DFT results

- O3-RhNaO2, +3% biaxial strain in the (0001) plane, other dimensions held: DFT (PBEsol) mean nearest-neighbour distance 2.175 Å, minimum first-shell distance around Na 2.441 Å, largest Na–ligand distance in the first coordination shell 2.441 Å
- MoW2VS8 (P-6m2), on the lattice of NbW2MoS8: PBE+D3(BJ) mean nearest-neighbour distance 2.398 Å, average nearest-neighbor distance at the 6-coordinate V site 2.356 Å